| Crystal | Symmetry | System | Method | Remark | Result |
|---|---|---|---|---|---|
| Mg4RuCu3 | P4/mmm | - | LAK | - | electronic density of states near the Fermi level (within about 0.2 eV) 0.314 states/eV per atom |
| Sc₃InO | Pm3̄m | [111] axis strained uniaxially by +1.5% | r²SCAN | - | electronic density of states near the Fermi level (within about 0.2 eV) 0.675 states/eV per atom; strain energy 2.005 meV/atom; uniaxial stress (+ tensile, − compressive) 2.478 GPa |
| Zr₂MoGe₂Si₄ | C222 | - | r²SCAN | - | electronic density of states near the Fermi level (within about 0.2 eV) 0.257 states/eV per atom |
| MnHg₃S₂Te₂ | R3̄m | - | r²SCAN | - | electronic density of states near the Fermi level (within about 0.2 eV) 0.405 states/eV per atom; near-E_F spin polarization 26.88 %; largest atomic spin magnetic moment 4.438 Bohr magnetons |
| ordered SrCd₁.₅Zn₀.₅Ga₂ | P4̄m2 | - | MVS | doubtful | electronic density of states near the Fermi level (within about 0.2 eV) 0.322 states/eV per atom |
| Y₂Ni₃MnGe₄ | P4̄m2 | ε_biax = -2.4% in the (001) plane, all other strains zero | r²SCAN | - | electronic density of states near the Fermi level (within about 0.2 eV) 0.446 states/eV per atom; largest atomic spin magnetic moment 3.557 Bohr magnetons; average in-plane normal stress (+ tensile, − compressive) -7.075 GPa |
| UGe₃ | Pm3̄m | - | AM05+SOC | - | electronic density of states near the Fermi level (within about 0.2 eV) 1.232 states/eV per atom; Fermi velocity averaged over the Fermi surface 2.406 10⁵ m/s |
| Ti₆Cd₂P | P6̄2m | - | rSCAN | - | electronic density of states near the Fermi level (within about 0.2 eV) 1.275 states/eV per atom |